Simulation summary

[r2SCAN+rVV10] clean Ru(0001), tricarbonyl(1,3-cyclohexadiene)ruthenium adsorbed on a full inhibitor layer of butanethiol (bound by BuSH → C4H9S* + ½ H2; 5.7 per nm²), supercell area of 1.57 nm²: minimum interatomic distance between C of the adsorbed molecule and H of the inhibitor layer = 2.61 Å, vertical distance of the precursor's Ru above the undisturbed layer's highest heavy atom = 3.2 Å, adsorbate net charge from Bader analysis = 0.00 e